Computed values

## Sn2TiNbO6 [P4/mmm]
rSCAN results
density of states N(E) averaged over approximately E_F ± 0.2 eV: 0.274 states/eV per atom

## FeBr3 [R-3], +2.4% biaxial strain in the (0001) plane
r2SCAN+rVV10 results
calculated E_g^dir: 1.185 eV